{"compound": "amorphous In-Ga-Zn oxide (In:Ga:Zn = 5:1:6)", "system": "O atom (bonded to 1 In, 1 Ga and 1 Zn at 1.84 to 2.15 Å), defect-free, quenched sample 5", "method": "HSE06 on r2SCAN geometries", "remark": "such values missed their lab check; a learned potential made the glass", "¹⁷O quadrupolar coupling constant C_Q [MHz]": 3.55}